Calculated properties

r²SCAN predicts that Bi2SF4 in P4_2/mnm, tetragonal has a shear modulus μ of 45.5 GPa, a Young's modulus (Y) of 120 GPa, a transverse contraction ratio of 0.31, a D_calc of 8.40 g/cc, an inverse volume compressibility of 106 GPa and an AU of 0.20.
r²SCAN predicts that In2AgSr in R-3m, rhombohedral has a ħω_p of 4.53 eV, a Fermi velocity vF (rms) of 7.69 ×10⁵ m/s, a ρλ of 20.6 ×10⁻¹⁶ Ω m², a smallest intraband plasma frequency of 2.60 eV, a maximum Drude plasma frequency of 5.23 eV and a best-axis ρλ of 16.3 ×10⁻¹⁶ Ω m².